Computed values

formula, symmetry, case, method, PBEsol+U+V max. site moment [μ_B]
rubidium iron oxide (RbFeO₂), P2₁2₁2₁, element: Fe, PBEsol+U+V (U and V by linear response), 3.58
iron zirconium fluoride (FeZrF₆), P-1, -, PBEsol+U+V (U and V by linear response), 3.45
strontium calcium iron fluoride (SrCaFeF₆), Imm2, -, PBEsol+U+V (U and V by linear response), 3.59
VLaOS₂, Pnma, element: V, PBEsol+U+V (U and V by linear response), 1.55
lithium manganese oxide (Li₄Mn₃O₈), F222, element: Mn, PBEsol+U+V (U and V by linear response), 2.79
Ac2CuTcO6, P21/c, element: Tc, PBEsol+U+V (U and V by linear response), 1.68
barium cobalt fluoride (Ba₂CoF₆), I4/mmm, -, PBEsol+U+V (U and V by linear response), 2.55
FeBrCl, P2/m, element: Fe, PBEsol+U+V (U and V by linear response), 3.62
strontium cadmium osmium oxide (SrCdOsO₅), C2/c, element: Os, PBEsol+U+V (U and V by linear response), 0.81
calcium chromium vanadium oxide (Ca₂CrVO₆), Ima2, element: Cr, PBEsol+U+V (U and V by linear response), 2.39
TiVF8, P4/mmm, element: V, PBEsol+U+V (U and V by linear response), 0.75
CuMnC₂O₆, P-1, element: Cu, PBEsol+U+V (U and V by linear response), 4.24
rutile MnF₂, -, element: Mn, PBEsol+U+V (U and V by linear response), 4.23
epsilon-FeO₂H, -, element: Fe, PBEsol+U+V (U and V by linear response), 3.87
vanadium oxide (VO), C2/m, element: V, PBEsol+U+V (U and V by linear response), 2.24
Rb2HgNiF6, Fm-3m, element: Ni, PBEsol+U+V (U and V by linear response), 1.73
lithium manganese copper arsenide (Li₂Mn₃CuAs₃), Pmmn, element: Mn, PBEsol+U+V (U and V by linear response), 4.30
BeFeBF₇, P1, -, PBEsol+U+V (U and V by linear response), 3.38
VCO3, R-3c, element: V, PBEsol+U+V (U and V by linear response), 2.31
FePS₄, C2/m, element: Fe, PBEsol+U+V (U and V by linear response), 3.76
LTO NiLa₂O₄, -, element: Ni, PBEsol+U+V (U and V by linear response), 1.64
iron chromium vanadium oxide (FeCrVO₇), R3, element: Fe, PBEsol+U+V (U and V by linear response), 3.89
TaMoO4, I41md, element: Mo, PBEsol+U+V (U and V by linear response), 1.63
nickel chromium oxide (NiCr₂O₄), I4₁md, element: Ni, PBEsol+U+V (U and V by linear response), 2.47